Calculated properties

At the r²SCAN+rVV10 level, h-BN-like GaN with 16.7% Lu substitution on the cation sublattice, layers constrained to be planar (wz (0001) in-plane lattice, ε∥ = -3%, 1 SQS, Ga40Lu8N48) shows a mean Bader charge of Ga of 1.62 e, a mean Bader charge of Lu of 1.98 e and a mean Bader charge of N of -1.68 e.

At the binary-encounter-Bethe (BEB) theory on Hartree-Fock orbitals with an ωB97M-V threshold level, gaseous ClCO (name: chloroformyl radical) (remark: not checked against measurements) shows a total electron-impact ionization cross section at 12 eV of 0.102 Å², a total electron-impact ionization cross section at 15 eV of 0.454 Å², a total electron-impact ionization cross section at 20 eV of 1.48 Å², a total electron-impact ionization cross section at 30 eV of 3.32 Å², a total electron-impact ionization cross section at 50 eV of 5.05 Å² and a total electron-impact ionization cross section at 70 eV of 5.56 Å².